non-crystalline Zr0.57Ta0.43O2.21 by r²SCAN+rVV10 (remark: a learned potential made the glass) → density (d) 6.678 g/cm3, Young's modulus E 117 GPa, mean number of nearest neighbours around a cation 6.25, average bond length 2.071 Å, formation energy relative to the pure elements -3.36 eV per atom
amorphous Sr37Al33Si30 oxide by r²SCAN+rVV10 (remark: a learned potential made the glass) → density (d) 3.377 g/cm3, Young's modulus E 69.7 GPa, mean number of nearest neighbours around a cation 5.02, average bond length 2.142 Å, formation energy relative to the pure elements -3.22 eV per atom
non-crystalline Al0.87Ba0.13O1.44 by r²SCAN+rVV10 (remark: a learned potential made the glass) → density (d) 3.474 g/cm3, Young's modulus E 106 GPa, mean number of nearest neighbours around a cation 4.83, average bond length 2.010 Å, formation energy relative to the pure elements -3.23 eV per atom
non-crystalline Se0.64Sb0.22As0.14 by r²SCAN+rVV10 (remark: a learned potential made the glass) → density (d) 4.922 g/cm3, Young's modulus E 17.3 GPa, average bond length 2.552 Å, formation energy relative to the pure elements -0.104 eV per atom
non-crystalline Se0.71Ge0.16Sb0.13 by r²SCAN+rVV10 (remark: a learned potential made the glass) → density (d) 4.525 g/cm3, Young's modulus E 15.6 GPa, mean coordination 2.47, average bond length 2.460 Å, formation energy relative to the pure elements -0.144 eV per atom
non-crystalline Zn0.56Hf0.24Zr0.11In0.09O1.4 by r²SCAN+rVV10 (remark: a learned potential made the glass) → density (d) 6.715 g/cm3, Young's modulus E 104 GPa, mean number of nearest neighbours around a cation 5.00, average bond length 2.049 Å, formation energy relative to the pure elements -2.49 eV per atom
non-crystalline Zn0.63Ga0.26Sn0.11O1.24 by r²SCAN+rVV10 (remark: a learned potential made the glass) → density (d) 5.664 g/cm3, Young's modulus E 102 GPa, mean number of nearest neighbours around a cation 4.52, average bond length 1.975 Å, formation energy relative to the pure elements -1.72 eV per atom
a-Fe0.63B0.27Ni0.05Ta0.05 by DFT (r2SCAN) (remark: a learned potential made the glass) → density (d) 8.090 g/cm3, mean coordination 12.1, average bond length 2.451 Å, formation energy relative to the pure elements -0.0299 eV per atom
non-crystalline Se0.46Ge0.36Sb0.18 by r²SCAN+rVV10 (remark: a learned potential made the glass) → density (d) 5.030 g/cm3, Young's modulus E 30.3 GPa, mean coordination 2.94, average bond length 2.540 Å, formation energy relative to the pure elements -0.0972 eV per atom
amorphous La74Hf15Y11 oxynitride with 9% N by r²SCAN+rVV10 (remark: a learned potential made the glass) → density (d) 6.531 g/cm3, Young's modulus E 82.4 GPa, mean number of nearest neighbours around a cation 6.11, average bond length 2.391 Å, formation energy relative to the pure elements -3.48 eV per atom
amorphous Zr76Ni24 by DFT (r2SCAN) (remark: a learned potential made the glass) → density (d) 6.922 g/cm3, mean coordination 12.4, average bond length 3.061 Å, formation energy relative to the pure elements -0.105 eV per atom
non-crystalline Sb0.38Se0.37As0.25 by r²SCAN+rVV10 (remark: a learned potential made the glass) → density (d) 5.344 g/cm3, Young's modulus E 24.5 GPa, mean coordination 2.74, average bond length 2.646 Å, formation energy relative to the pure elements -0.0492 eV per atom
non-crystalline Hf0.51Ti0.3Y0.19O1.9 by r²SCAN+rVV10 (remark: a learned potential made the glass) → density (d) 7.094 g/cm3, Young's modulus E 132 GPa, mean number of nearest neighbours around a cation 6.28, average bond length 2.110 Å, formation energy relative to the pure elements -3.64 eV per atom
non-crystalline Hf0.28Zr0.27Si0.25Ta0.2O2.1 by r²SCAN+rVV10 (remark: a learned potential made the glass) → density (d) 6.211 g/cm3, Young's modulus E 101 GPa, mean number of nearest neighbours around a cation 5.58, average bond length 1.994 Å, formation energy relative to the pure elements -3.34 eV per atom
amorphous Hf84Al16 oxide by r²SCAN+rVV10 (remark: a learned potential made the glass) → density (d) 8.780 g/cm3, Young's modulus E 168 GPa, mean number of nearest neighbours around a cation 6.23, average bond length 2.075 Å, formation energy relative to the pure elements -3.67 eV per atom
non-crystalline As0.5Te0.42Se0.08 by r²SCAN+rVV10 (remark: a learned potential made the glass) → density (d) 5.195 g/cm3, Young's modulus E 19.5 GPa, mean coordination 2.54, average bond length 2.596 Å, formation energy relative to the pure elements 0.102 eV per atom